plattnerite (PbO₂), (100) face, 5.0 Å thick layer by PBEsol => CBM depth below vacuum 6.9 eV
ordered Sn₀.₅Ge₀.₅S₀.₅Se₁.₅ (C2/m) by HISS => calculated maximum gap around the Fermi energy 0.833 eV, calculated energy gap between occupied and unoccupied states 0.833 eV
Hg₂SiS₄(100) slab (I4̄2m), 8.7 Å thick layer by PBEsol => CBM depth below vacuum 4.4 eV
ordered Hf₀.₅Ti₀.₅Si₀.₅Ge₀.₅ (P2₁/m) by r2SCAN => mean density of states in a window of roughly ±0.2 eV centred on EF 0.367 states/eV per atom
Co₃Ni₂(112̄0) slab (R3̄m), 4.9 Å thick layer by PBEsol => surface energy σ 2.8 J/m^2
Fe5Al8 (I-43m) by optB86b-vdW => mean density of states in a window of roughly ±0.4 eV centred on EF 0.569 states/eV per atom, spin polarisation in the vicinity of the Fermi level -52.19 %, highest spin moment of any atom 1.781 μ_B
Mg2Zn2Al (P4/mbm), (100) surface, 6.6 Å film by HSEsol (remark: doubtful) => mean density of states in a window of roughly ±0.2 eV centred on EF 0.349 states/eV per atom
TiVNi₂Ge₄ (I4/mmm) by r2SCAN => mean density of states in a window of roughly ±0.4 eV centred on EF 0.649 states/eV per atom